amorphous In-Ga-Zn oxide (In:Ga:Zn = 2:1:1), O atom (bonded to 1 Ga and 2 Zn; 3.65 Å from the defect) at interstitial H (charge -1; as H on metal; nearest metals Zn at 1.6 Å, Zn at 1.7 Å, In at 2.6 Å, Ga at 2.9 Å and Zn at 3.2 Å) by HSE06 on r2SCAN geometries (remark: such values missed their lab check; a learned potential made the glass; usually not the lowest form at this charge; includes a lasting rearrangement of the glass) => quadrupole coupling C_Q of ¹⁷O 4.93 MHz
In-Ga-Zn oxide (amorphous, 3:1:1 metal atomic ratio), O atom (bonded to 3 In and 1 Ga; 3.32 Å from the defect) at an O vacancy (charge +2; the missing O was bonded to 3 In; nearest metals In at 2.6 Å, In at 2.6 Å, In at 2.7 Å, In at 3.1 Å and In at 3.5 Å) by HSE06 on r2SCAN geometries (remark: such values missed their lab check; a learned potential made the glass) => quadrupole coupling C_Q of ¹⁷O -1.86 MHz
In-Ga-Zn oxide (amorphous, 1:1:4 metal atomic ratio), O atom (bonded to 1 Ga and 2 Zn at 1.79 to 1.94 Å), undefected host, quenched structure no. 1 by r²SCAN (remark: such values missed their lab check; a learned potential made the glass) => quadrupole coupling C_Q of ¹⁷O 5.26 MHz, field-gradient asymmetry η 0.56
low-density amorphous structure of InGaZnO4 at 5.24 grams per cubic centimetre, O atom (bonded to 2 In, 1 Ga and 1 Zn; 3.03 Å from the defect) at interstitial H (charge +1; as a hydroxyl; nearest metals Ga at 2.3 Å, Zn at 2.6 Å, Zn at 2.8 Å, Ga at 3.3 Å and In at 3.5 Å) by HSE06 on r2SCAN geometries (remark: such values missed their lab check; a learned potential made the glass; the sign means little, as η is near 1) => quadrupole coupling C_Q of ¹⁷O 1.80 MHz
In-Ga-Zn oxide (amorphous, 4:2:3 metal atomic ratio), O atom (bonded to 2 In and 2 Zn at 1.93 to 2.47 Å), undefected host, quenched structure no. 6 by HSE06 on r2SCAN geometries (remark: such values missed their lab check; a learned potential made the glass) => quadrupole coupling C_Q of ¹⁷O 4.37 MHz
amorphous In-Ga-O with In:Ga = 1:1, O atom (bonded to 3 In and 1 Ga; to 2 In and 1 Ga without the defect; 3.31 Å from the defect) at an O vacancy (charge 0; the missing O was bonded to 2 In and 1 Ga; nearest metals Ga at 1.5 Å, In at 1.7 Å, In at 2.7 Å, Ga at 3.1 Å and Ga at 3.2 Å) by LAK on r2SCAN geometries (remark: such values missed their lab check; a learned potential made the glass) => quadrupole coupling C_Q of ¹⁷O 3.95 MHz
Ga2O3 with an amorphous structure, O atom (bonded to 4 Ga at 1.86 to 2.23 Å), undefected host, quenched structure no. 1 by LAK on r2SCAN geometries (remark: such values missed their lab check; a learned potential made the glass) => quadrupole coupling C_Q of ¹⁷O 4.60 MHz
In2O3 with an amorphous structure, O atom (bonded to 4 In at 2.16 to 2.25 Å), undefected host, quenched structure no. 3 by LAK on r2SCAN geometries (remark: such values missed their lab check; a learned potential made the glass) => quadrupole coupling C_Q of ¹⁷O -2.40 MHz